Calculated properties

We ran DFT-r2SCAN on Zn2PAs3 [Cmc21] and found that its average volume per atom is 21.5 A^3/atom.

When tetragonal Ti2Ir9Ni [P4/mmm] is calculated with rMS-RPBEl, the mean density of states in a window of roughly ±0.4 eV centred on EF is 0.929 states/eV per atom.

When a two-dimensional structure of monoclinic CaTlBr3 [P2_1/m] (number of layers: 1) is calculated with DFT-r2SCAN, the electron effective mass is 1.09 m0.

When orthorhombic Sc3FeC4(100) surface [Immm] (5.0 Å thick) is calculated with DFT-r2SCAN, the specific surface energy is 2.27 J m⁻².

We ran DFT-PBEsol on Bi substituting for Si in rhombohedral Li4Pt3Si [R32] (substituted fraction x = 1/4) and found that its mean density of states in a window of roughly ±0.4 eV centred on EF is 0.273 states/eV per atom.

We ran r2SCAN+D3(BJ) on a two-dimensional structure of triclinic CdAlCl4 [P-1] (2-layer slab) and found that its ionization potential (IP) is 6.58 eV.

When YFePdSi2 [I-4m2] is calculated with DFT (LDA) (remark: doubtful: it includes the strain energy of another functional's geometry), the E_form is -0.86 eV/atom.

When a neutral Li vacancy defect in tetragonal RbLi2F3 [I4/mmm] (30-atom host supercell) is calculated with mBEEF, the net μ_spin per cell is 1 μ_B and the maximum atom-resolved spin moment is 0.122 μ_B.

We ran DFT-HSE06 on trigonal GaBNP [P3m1] and found that its average volume per atom is 11.7 A^3/atom.

We ran DFT-PBEsol on Fe substituting for Si in Nb5Si3 [P63/mcm] (1 in 12) and found that its mean density of states in a window of roughly ±0.4 eV centred on EF is 0.726 states/eV per atom.

When Ni substituting for Cd in cinnabar cadmium(II) telluride (with 8.33% nickel) is calculated with WC (remark: doubtful: the moment doesn't fit the electron count, so bands are partly filled on this k-mesh), the net μ_spin per cell is 1.111 μ_B and the maximum atom-resolved spin moment is 0.700 μ_B.

When tetragonal Ag8As [I4/mmm] is calculated with DFT-PBEsol, the mean density of states in a window of roughly ±0.2 eV centred on EF is 0.285 states/eV per atom, the modulus of rigidity (Hill average) is 27.50 GPa, the Young's modulus (Voigt–Reuss–Hill average) is 76.42 GPa, the C11 is 160.3 GPa, the C12 is 78.48 GPa and the C13 is 107.9 GPa.

We ran SCAN0 on In substituting for Tl in monoclinic AgTl2CrCl6 [C2/m] (substituted fraction x = 1/8) and found that its computed largest Eg near the Fermi energy is 3.514 eV, its computed energy of the lowest unoccupied state relative to the highest occupied state is 3.514 eV, its net μ_spin per cell is 12 μ_B and its maximum atom-resolved spin moment is 2.993 μ_B.

We ran PBEsol+DMFT on monoclinic TaMnFe2Co4As4 [Pm] and found that its maximum PM-phase persistent d-shell moment is 3.274 μ_B and its largest instantaneous d-electron local moment is 3.483 μ_B.

When tetragonal Nb2Ru3 [I4/mmm] is calculated with r2SCAN-L, the mean density of states in a window of roughly ±0.4 eV centred on EF is 0.732 states/eV per atom.

We ran DFT-PBEsol on rhombohedral In3Ga2P2Sb3 [R3m] and found that its min. optical phonon freq. at Γ (imag. as negative) is 26.74 cm^-1.

We ran DFT-r2SCAN on tetragonal Ag2CuAl(110) surface [P4mm] (6.4 Å thick) and found that its specific surface energy is 1.16 J m⁻².

When trigonal Ni2CuIn2(10-10) surface [P-3m1] (14.3 Å thick) is calculated with DFT-PBEsol, the work function is 4.42 eV.

We ran DFT-HSE06 on CsTlTe [P3m1] and found that its computed largest Eg near the Fermi energy is 2.135 eV and its computed energy of the lowest unoccupied state relative to the highest occupied state is 2.135 eV.

When Sn substituting for Mg in monoclinic MgAu3Cu [C2/c] (substituted fraction x = 1/6) is calculated with r2SCAN+rVV10 (remark: doubtful: it includes the strain energy of another functional's geometry), the substitutional energy is 1.23 eV.

We ran rMS-RPBEl on the (100) surface of Y2Pd2Au [P4/mbm] (14.8 Å film) and found that its mean density of states in a window of roughly ±0.2 eV centred on EF is 0.599 states/eV per atom.

When the (100) surface plane of tetragonal RbCaF3 (rubidium calcium trifluoride) [P4/mbm] (12.5 Å thick) is calculated with DFT-HSE06, the computed Eg is 7.50 eV. Experimentally, bulk RbCaF3 (Pm-3m) has a band gap of 10.9 eV.

We ran DFT-PBEsol on Hf substituting for Nb in NbRh4Al5 [P4/mmm] (1 in 4) and found that its substitutional energy is -0.36 eV.

When O substituting for N (site 1 of 3) in monoclinic YSc3In2N6 [C2] (substituted fraction x = 1/18) is calculated with DFT-HSE06, the computed largest Eg near the Fermi energy is 2.598 eV and the computed energy of the lowest unoccupied state relative to the highest occupied state is 0.000 eV.